Computed values

We ran DFT (LDA) on Ba2IrZnO6 [Fm-3m] (+2% biaxial strain in the (001) plane, other dimensions held) (remark: not the ground state) and found that its density of states within about 0.2 eV of the Fermi level is 0.600 states/eV per atom, its spin polarisation near the Fermi level is 17.24 % and its largest spin moment on one atom is 1.055 μB.
We ran r2SCAN+D3(BJ) on ordered In2Se2.5S0.5 [Cm] and found that its energy of formation is -0.70 eV per atom.
We ran rVV10 on CrCo2Se4 [P-42m] and found that its lowest optical phonon at the zone centre (negative if imaginary) is 70.60 cm⁻¹.
We ran vdW-DF-C09 on AuLuSTe [R-3m] and found that its energy of formation is -0.99 eV per atom.